Calculated properties

PW6B95-D3(BJ)//ωB97X-D3(BJ) gives the gas-phase ligand exchange In(CH3)3 + AlH(CH3)2 → InH(CH3)2 + Al(CH3)3 (remark: not checked against measurements) a 298 K reaction enthalpy of -24.0 kJ/mol.
ωB97M(2)//PBE0-D3(BJ) predicts that the gas-phase reaction GeH3(NCO) → GeH2 + HNCO (remark: not checked against measurements) has a ΔH_298K for the reaction of 190.8 kJ/mol.
PW6B95-D3(BJ)//ωB97X-D3(BJ) gives the gas-phase protolysis Co(tmeda)Cl2 + HCOOH → Co(tmeda)(HCOO)Cl + HCl (tmeda: tetramethylethylenediamine) (remark: the same calculation in ωB97M-V missed its lab check on transition metals' reaction enthalpies) a 298 K reaction enthalpy of 29.5 kJ/mol.
PW6B95-D3(BJ)//ωB97X-D3(BJ) gives the homogeneous gas reaction in which RhCl3 and AlI3 swap ligands to yield RhCl2I and AlClI2 (remark: not checked against measurements; a ground state's spin is unsure) a 298 K reaction enthalpy of -74.7 kJ/mol.